Computed values

RPBE predicts that Hf5TaC4 (space group P3m1) (remark: doubtful: it includes the strain energy of another functional's geometry) has an enthalpy of formation of -0.67 eV/atom.

LDA predicts that ScInAlN3 (space group Imm2) (-1% uniaxial strain parallel to [100]) has a computed bandgap energy of 1.66 eV.